{"compound": "HfTiBr6", "space_group": "P-31m", "system": "Se substituting for Br, 16.7% Se", "method": "r2SCAN+D3(BJ)", "electronic DOS in a window of about ±0.4 eV centered on the Fermi energy [states/eV per atom]": 0.076, "DOS spin polarization near EF [%]": 41.30, "total magnetization of the cell [Bohr magnetons]": 1, "maximum local spin moment [Bohr magnetons]": 0.739}